Compound, Space group, System, Functional, Remark, Result
HfSiO4, I41/amd, "B on Si's site, charge 0, spin 1/2, about Cs symmetry", DD-PBE0 on HSE06 geometries, -, total spin-up minus spin-down population of the B atoms -0.01 electrons; total spin-up minus spin-down population of the Hf atoms -0.02 electrons; total spin-up minus spin-down population of the O atoms 1.03 electrons; total spin-up minus spin-down population of the Si atoms 0.00 electrons
polar orthorhombic (Pca21) HfO2 with Si on 6.25% of the cation sites, -, "biaxially strained (+1%) (001) film, one Hf30Si2O64 special quasi-random supercell, monodomain state, direction 1 the long axis and direction 3 the polar axis, with P measured from fluorite", DFT-LDA, not checked against measurements, piezoelectric modulus e33 -1.66 C/m²; piezoelectric modulus e31 -1.94 C/m²; piezoelectric modulus e32 -1.31 C/m²; piezoelectric modulus e15 -0.41 C/m²; piezoelectric modulus e24 0.82 C/m²
B-ditantalum pentoxide, -, silver interstitial, r2SCAN with HSE06 band edges, a lower state may be missing; the carriers may be the host's own; a charge may not be stable, q_max (stable charge states) 5 e
α-PbO2-type TiO2 with 4 Al for Ti and 2 O vacancies in 12 formula units, -, "stress-free P-1 cell, most stable atomic arrangement found", r2SCAN+rVV10, not checked against measurements; the α-PbO2-type cell is probably only metastable; the α-PbO2-type cell's phonons weren't tested, avg. bond distance for Ti 1.927 Å; effective co-ordination number of titanium 5.2; avg. bond distance for Al 1.837 Å; effective co-ordination number of aluminum 4.9
"silicon (amorphous, hydrogenated, 10 at.% H, cell formula H12Si108)", -, "reaction Si-H + H2 → Si-H + H2 of one molecule with one Si-H bond, at one representative 1.5 Å bond, attacked Si with bond lengths Si–H 1.50 Å and Si–Si 2.33, 2.35 and 2.48 Å, leaving H bonded to 1 Si", rev-vdW-DF2 on r2SCAN+rVV10 geometries, not checked against measurements; a learned potential made the glass; some cells of the glass have a lower form, relative energy ΔE of the reactant complex (free gas + empty glass = 0) 0.16 eV
Ba-substituted m-phase ZrO2 (P21/c) with a Ba cation fraction of 6.25% and a compensating O-vacancy fraction of 3.12%, -, "fully relaxed, single Zr30Ba2O62 SQS", GGA-PBEsol, not checked against measurements, short lattice constant of the pseudocubic cell 5.114 Å; b_pc (a_pc ≤ b_pc ≤ c_pc) 5.273 Å; largest pseudocubic lattice parameter 5.302 Å
scandium trialuminide, Pm-3m, "rhodium substitutional on scandium, rich limits from the elemental reference phases or the onset of spontaneous vacancy formation, neglecting secondary compound phases", r²SCAN, not checked against measurements, "Rh impurity formation energy in the Al-rich limit, referenced to bulk Rh -1.04 eV; Rh impurity formation energy in the Sc-rich limit, referenced to bulk Rh 0.93 eV"
surface reaction AlH(CH3)_ads → AlH_ads + CH3_ads at the Al/Ir-terminated (110) surface of IrAl, -, -, harmonic transition-state theory on RPBE//rev-vdW-DF2, "a bond is so stretched that an adsorbate may be little more than its pieces; the barrier may be far too high, as the path may not begin at the reactant's lowest pose; an earlier saddle may be higher", "log10(k_1/s⁻¹), forward step, T = 200 °C -6.5; log10(k_1/s⁻¹), forward step, T = 300 °C -3.4; log10(k_1/s⁻¹), forward step, T = 400 °C -1.2"